DFT results

## pristine W(110), methoxo(methyl)bis(methylcyclopentadienyl)hafnium adsorbed on a full inhibitor layer of aniline (bound by aniline → C6H6N* + ½ H2; 2.0 per nm²), less one molecule per cell,, slab cell with a surface area of 1.48 nm²
r²SCAN+rVV10 results
shortest carbon–tungsten distance, from the molecule to the surface: 2.12 angstrom
height of the precursor Hf atom above the topmost heavy atom of the undisturbed layer: 2.2 angstrom
net QTAIM (Bader) charge of the adsorbed species: -1.13 e